{"compound": "Ca3ZnO", "space_group": "R-3m", "system": "chlorine substituting for oxygen (ClO), 1/7 substitution", "method": "mTASK", "DOS near E_F (about ±0.4 eV) [states/eV per atom]": 0.437}
{"compound": "GaAlBAs3", "space_group": "Imm2", "method": "HISS", "computed lowest direct bandgap [eV]": 1.778, "hole effective mass (harmonic mean over directions) [mₑ]": 0.222}
{"compound": "fcc gold", "system": "substitutional silicon impurity (SiAu), 1/27 substitution", "method": "r2SCAN+SOC", "DOS near E_F (about ±0.4 eV) [states/eV per atom]": 0.317}
{"compound": "HfNi2Si2 (100) surface", "space_group": "P4/nmm", "system": "film thickness 7.4 Å", "method": "DFT (r2SCAN)", "work function φ [eV]": 4.46}
{"compound": "Sc3BiS6 (010) surface", "space_group": "P21/m", "system": "film thickness 5.6 Å", "method": "TM", "EA [eV]": 4.38}
{"compound": "WAlO4", "space_group": "Cmmm", "system": "tantalum substituting for tungsten (TaW), 1/4 substitution", "method": "WC", "remark": "doubtful: the cell's symmetry or starting geometry may have kept it from a lower structure", "DOS near E_F (about ±0.4 eV) [states/eV per atom]": 0.220}
{"compound": "YPd7Si2 (100) surface", "space_group": "I4/mmm", "system": "film thickness 6.0 Å", "method": "DFT-PBEsol", "work function φ [eV]": 4.50}
{"compound": "Au2Cu3InSn6", "space_group": "R-3", "method": "DFT (r2SCAN)", "DOS near E_F (about ±0.4 eV) [states/eV per atom]": 0.365}